Computed values

According to r2SCAN+rVV10, fluorite-type PrH₂ (no spin) has a ρ_calc of 5.58 g/cm3 and a density of states at the Fermi level of 0.256 per eV per atom. In the lab, PrH2 (Fm-3m) shows a density of 5.65 g/cm³.
At the r2SCAN+U level, NiScAlO₄ (space group P4₁22) shows a ρ_calc of 4.44 g/cm3 and an energy relative to competing phases of 48 meV per atom.
At the HSE06 level, Ga₂₃Ge₂As₁₂P₁₁ (space group P3m1) (no spin) shows a ρ_calc of 4.75 g/cm3.
According to r2SCAN+rVV10, Mg3C4H4Cl6 (space group P-1) has a ρ_calc of 2.22 g/cm3, an energy relative to competing phases of 52 meV per atom and a cohesive energy (E_coh) of 4.35 eV/atom.
According to r²SCAN, LiAlC (space group F-43m) has a ρ_calc of 2.60 g/cm3, an energy relative to competing phases of 30 meV per atom and a cohesive energy (E_coh) of 4.46 eV/atom.
According to r2SCAN+rVV10, Ba₂Sr₂ZrW₃O₆N₆ (space group R3̄m) has a ρ_calc of 7.99 g/cm3, an energy relative to competing phases of 37 meV per atom and a cohesive energy (E_coh) of 6.40 eV/atom.
According to PBEsol, Nb₃Sn₂C₂ (space group R3̄m) has a ρ_calc of 8.38 g/cm3, an energy relative to competing phases of 56 meV per atom and a density of states at the Fermi level of 0.55 per eV per atom.
At the r2SCAN+rVV10 level, Cd2Ni(BF4)2F6 (space group P-3) shows a ρ_calc of 4.20 g/cm3, an energy relative to competing phases of 21 meV per atom and a cohesive energy (E_coh) of 4.24 eV/atom.
At the r²SCAN level, MoIr2 (space group Cmcm) shows a ρ_calc of 18.33 g/cm3, an energy relative to competing phases of 12 meV per atom, a cohesive energy (E_coh) of 6.98 eV/atom and a density of states at the Fermi level of 0.65 per eV per atom.
According to r2SCAN+rVV10, ScSbS₃ (space group P2₁/m) has a ρ_calc of 3.76 g/cm3, an energy relative to competing phases of 48 meV per atom and a cohesive energy (E_coh) of 4.47 eV/atom.
At the r²SCAN level, Ti₆GaC₃ (space group P2₁/m) shows a ρ_calc of 4.97 g/cm3, an energy relative to competing phases of 106 meV per atom, a cohesive energy (E_coh) of 6.10 eV/atom and a density of states at the Fermi level of 0.49 per eV per atom.
According to r²SCAN, NaZr₆C₂ (space group P3̄m1) has a ρ_calc of 5.35 g/cm3, an energy relative to competing phases of 78 meV per atom, a cohesive energy (E_coh) of 6.02 eV/atom and a density of states at the Fermi level of 0.51 per eV per atom.